Simulation summary

S substituting for C in HfZr2CN2 (P-3m1) (1 in 4) was studied in r²SCAN+rVV10, where its near-Fermi-level density of states (DOS, window half-width ≈ 0.4 eV) equals 0.277 states/eV per atom.

Within r2SCAN, a neutral Ir-on-W antisite in IrWO5 (Amm2) (28-atom cell) is found to have a near-Fermi-level density of states (DOS, window half-width ≈ 0.4 eV) of 0.278 states/eV per atom.

Within PBE, a zirconium dopant on a lutetium site in B2 AuLu (Pm-3m) (25% Zr doping) is found to have a near-Fermi-level density of states (DOS, window half-width ≈ 0.4 eV) of 0.723 states/eV per atom.

Al4CuNi3 (R-3m) was studied in PBE, where its near-Fermi-level density of states (DOS, window half-width ≈ 0.4 eV) equals 0.332 states/eV per atom.

Within r²SCAN+rVV10, a neutral Hf vacancy (site 3 of 3) in Hf5ZrN6 (P2/m) (24-atom cell) is found to have a near-Fermi-level density of states (DOS, window half-width ≈ 0.4 eV) of 0.239 states/eV per atom.

Within rSCAN, a titanium dopant on a hafnium site in Hf2CN (R-3m) (25% Ti doping) is found to have a near-Fermi-level density of states (DOS, window half-width ≈ 0.4 eV) of 0.244 states/eV per atom.

Within RPBE, InAl3N2As2 (P3m1) is found to have a near-Fermi-level density of states (DOS, window half-width ≈ 0.4 eV) of 0.100 states/eV per atom.

Within rVV10, a substitutional lead dopant in beta-tin silicon (1 in every 32 substituted) is found to have a near-Fermi-level density of states (DOS, window half-width ≈ 0.4 eV) of 0.351 states/eV per atom.

Within r2SCAN, a hafnium dopant on a titanium site in WTi (Cmmm) (1 in every 16 substituted) is found to have a near-Fermi-level density of states (DOS, window half-width ≈ 0.4 eV) of 1.168 states/eV per atom.

HgTi2C2 (P4mm) was studied in PBE, where its near-Fermi-level density of states (DOS, window half-width ≈ 0.4 eV) equals 0.312 states/eV per atom.

Within r2SCAN, Mo6C5 (C2/m) is found to have a near-Fermi-level density of states (DOS, window half-width ≈ 0.4 eV) of 0.579 states/eV per atom.

An arsenic dopant on a carbon site in CSi3 (P-4m2) (12.5% As doping) was studied in PBEsol, where its near-Fermi-level density of states (DOS, window half-width ≈ 0.4 eV) equals 0.110 states/eV per atom.